Computed values

compound, space group, system, theory, result
Zr₂IrCo₃, R3̄m, -, LAK, density of electronic states g(E) within roughly 0.2 eV on either side of the Fermi level 1.131 states/eV per atom
Co₄Pd₃, R3̄m, -, r²SCAN, density of electronic states g(E) within roughly 0.2 eV on either side of the Fermi level 0.871 states/eV per atom; spin polarization around the Fermi energy -66.37 %; maximum atom-resolved spin moment 2.078 Bohr magnetons
Ti2PtSe6, C2/m, at 1.5 GPa, vdW-DF-C09, density of electronic states g(E) within roughly 0.2 eV on either side of the Fermi level 0.216 states/eV per atom
Zr₃VN, C2/m, -, GGA-PBEsol, density of electronic states g(E) within roughly 0.2 eV on either side of the Fermi level 0.888 states/eV per atom
LaZrAgN, Cmcm, -, r²SCAN, density of electronic states g(E) within roughly 0.2 eV on either side of the Fermi level 0.532 states/eV per atom
oxygen difluoride (OF₂), Fm3̄m, -, r²SCAN+D3(BJ), density of electronic states g(E) within roughly 0.2 eV on either side of the Fermi level 1.868 states/eV per atom; mean Fermi speed 1.351 10⁵ m/s; total energy with respect to the Pnma structure 1465 meV/atom
BaZnGa₂Al, I4̄m2, -, LDA, density of electronic states g(E) within roughly 0.2 eV on either side of the Fermi level 0.345 states/eV per atom
Ca2RuPdZn, Imm2, -, WC, density of electronic states g(E) within roughly 0.2 eV on either side of the Fermi level 0.602 states/eV per atom